Computed values

formula, case, method, remark, result
As vacancy near the interface of Al2O3 on As-terminated GaAs(001), "at a depth of 0.7 Å in GaAs, measured from interface 1 between its upper As-terminated (001) face and Al2O3", TASK, one site in one model; one charge is only metastable; the defect moves or rebonds away from this site; includes a wider rearrangement of the stack; the same calculation in HSE06 missed its lab check, thermodynamic charge transition level ε(+1/0) referenced to the GaAs valence band maximum -0.57 eV
Ga_As defect near the HfO2-on-GaAs(110) interface, "depth 5.2 Å into GaAs from interface 1 (top GaAs(110)/HfO2 interface), bonded to 4 Ga", TASK, one site in one model; one charge is only metastable; its depth differs with its charge; the same calculation in HSE06 missed its lab check, thermodynamic charge transition level ε(+2/+1) referenced to the GaAs valence band maximum -0.35 eV